Computed values

We ran r2SCAN on a Ta vacancy in a stack of monoclinic HfO2(001) between TaC(001) electrodes (electrode termination layer at interface 1, bonded to 5 C and 1 O atoms, sheet density 7.5×10¹³/cm²) (remark: one site in one model; only its sign was checked against measurements) and found that its electron barrier shift (positive for an increase in effective work function) is 0.15 eV.